First-principles data

According to DFT-r2SCAN, substitutional Y on the Ni site in amorphous Ni₆₀Nb₄₀ (site-averaged) (remark: a learned potential made the glass) has an atoms-in-molecules (AIM) charge on Y of 1.36 e, a volume assigned to yttrium by Bader partitioning of the charge density of 13.9 Å^3, a magnetic moment per Y atom of 0 μB and a minimum interatomic distance to Y of 2.54 Å.
According to DFT-r2SCAN, an extra Y atom in organosilicate glass (SiCOH) with CH2 as a quarter of its bridges (charge +3, mean over cells' lowest sites) (remark: the glass is a bond-switching model) has an atoms-in-molecules (AIM) charge on Y of 2.33 e and a total magnetic moment of 0.0 μB.